Calculated properties

intermetallic Nb5V(110) in #12, t_film = 9.2 Å; r²SCAN+SOC; density of states within about 0.2 eV of the Fermi level: 1.319 states/eV per atom
TaMoAs2 (tantalum molybdenum arsenide) in #164; r²SCAN+SOC; volume: 16.7 Å³ per atom
SrLa2SnO6 (strontium lanthanum tin oxide) in #148, K_Sr center, site fraction 1/4; HSE06 (remark: doubtful: it includes the strain energy of another functional's geometry); substitution energy: 5.62 eV
intermetallic SrTiIr(100) in #129, t_film = 6.4 Å; PBEsol; surface energy: 1.29 J/m²